We ran PBE0-D3(BJ)//ωB97X-D3(BJ) on gaseous c-C4F8O (name: octafluorotetrahydrofuran) and found that its ionization energy without geometry relaxation is 12.40 eV and its adiabatic IP is 11.57 eV.

When the gas-phase ligand exchange TiBr4 + AlCl3 → TiBr3Cl + AlBrCl2 is calculated with PW6B95-D3(BJ)//ωB97X-D3(BJ) (remark: not checked against measurements), the molar reaction enthalpy Δ_rH at T = 298 K is 2.7 kJ mol⁻¹.

When the reaction 1/2 O2(g) → O(surface) on initially unpassivated TiN(100) with oxygen adsorbed to an areal density of 8.4 atoms/nm² (cell area 0.71 nm²) is calculated with RPBE//r²SCAN+rVV10 (remark: not checked against measurements; a rebuilt layer, which a real surface needn't reach; the slab may be too thin), the average ΔE of reaction over the coverage range from zero to the present coverage is -2.91 eV and the average reaction energy from 5.6 per nm² to this coverage is -2.87 eV.

We ran HSE06 on r²SCAN geometries on an O atom (bonded to 2 Ga and 1 Zn; 3.53 Å from the defect) at an O vacancy (charge +2; the missing O was bonded to 1 In and 2 Ga; nearest metals In at 2.2 Å, Ga at 3.0 Å, Ga at 3.0 Å, Zn at 3.1 Å and Ga at 3.4 Å) in amorphous 1:1:2 indium-gallium-zinc oxide (remark: such values missed their lab check; a learned potential made the glass) and found that its nuclear quadrupole coupling constant C_Q of ¹⁷O is 4.78 MHz.

When a Cl atom (bonded to 2 Ir of the surface) of reacted SiCl4 (split into Cl3Si (on Ir and O) and Cl (on Ir)) on 0.25 ML O(fcc)/Ir(111)-(2×2) (surface coverage 0.98 nm⁻²) is calculated with RPBE ΔSCF on r²SCAN+rVV10 geometries (remark: its lab check passed, but had no case like this; other products may be lower), the Cl 2p3/2 binding energy (referenced to the Fermi level, calibrated to one measured line) is 198.19 eV.

When a surface Cu atom (bonded to 9 Cu, and to Si of the adsorbate; level with the adsorbate-free surface's top heavy atom; Cu-Cu 2.49 to 2.60 Å, Cu-adsorbate Si 2.27 Å) beside reacted SiH3Cl (split into ClH2Si (on Cu) and H (on Cu)) on bare Cu(111) (coverage 1.14 per nm²) is calculated with r²SCAN ΔSCF on r²SCAN+rVV10 geometries (remark: its lab check passed, but had no case like this; other products may be lower), the Cu 2p3/2 binding energy (referenced to the Fermi level, calibrated to one measured line) is 933.12 eV, the Cu 2p3/2 BE shift from the substrate signal is 0.32 eV, the initial-state component of the Cu 2p3/2 binding energy shift with respect to the substrate line is 0.47 eV and the final-state term of ΔE_B(Cu 2p3/2) relative to the substrate peak is -0.15 eV.

We ran rev-vdW-DF2 on Cl substituting for one Mo atom at a depth of 1.7 Å in Si-terminated hexagonal MoSi2(10-11) (relaxed Cl position: off-site) (remark: a host atom moved far off its site; metastable, as a structure with a displaced host atom lies lower) and found that its vertical offset of Cl above the highest atoms of the clean substrate is 0.18 Å, its off-centre displacement of the chlorine atom is 2.29 Å, its Cl–Si nearest-neighbour distance is 2.35 Å, its Cl–Mo nearest-neighbour distance is 2.53 Å, its net charge on chlorine (Bader partitioning) is -0.65 e and its maximum displacement of the host atoms is 1.30 Å.

We ran HSE06 on Pd5GaAs (space group P4/mmm) (geometry optimized at the r²SCAN level) and found that its average carrier speed at the Fermi level is 8.49 ×10⁵ m/s.

We ran RPBE ΔSCF on r²SCAN+rVV10 geometries on a surface Ti atom (bonded to 8 Si, and to F of the adsorbate; 0.1 Å above the adsorbate-free surface's top heavy atom; one of 3 alike) beside reacted SF6 (split into F3S (on Si) and 3 × F (on Ti)) on clean C54-TiSi2(001) slab (surface coverage 0.64 nm⁻²) (remark: its lab check passed, but had no case like this; the thin slab distorts; the surface is metastable, as it has a lower form; other products may be lower) and found that its Ti 2p3/2 BE shift from the substrate signal is 1.04 eV.

We ran HSE06 on silicon-site platinum (Pt_Si) in α-quartz silica (space group P3221) (net magnetization 1 μB (q = -1), 0 μB (q = -2), metastable geometry for q = -2) (remark: such energies were too low in their lab check) and found that its vertical emission energy for recombination of a conduction band electron with the defect in charge state -1 is 1.25 eV, its vertical electron photoionization energy of the defect in charge state -2 is 3.44 eV, its vertical luminescence energy for valence-band hole capture, initial defect charge -2 is 4.38 eV and its vertical valence-band-to-defect transition energy, initial charge -1 is 6.57 eV.

We ran ωB97M(2)//PBE0-D3(BJ) on the gas-phase reaction BMe(OMe)2 → BMe(OMe) + OMe (remark: not checked against measurements) and found that its DH_298 (bond dissociation enthalpy) is 562.0 kJ mol⁻¹.

We ran scalar-relativistic ωB97M-V on the Te–I pair (neutral atoms, isolated) (lowest electronic state found, classical scattering, repulsive part of the potential, vs. center-of-mass energy) (remark: not checked against measurements) and found that its momentum transfer cross-section σ_mt at a collision energy of 100 eV is 6.14 Å², its momentum transfer cross-section σ_mt at a collision energy of 300 eV is 3.87 Å², its momentum transfer cross-section σ_mt at a collision energy of 1000 eV is 2.17 Å² and its momentum transfer cross-section σ_mt at a collision energy of 3000 eV is 1.15 Å².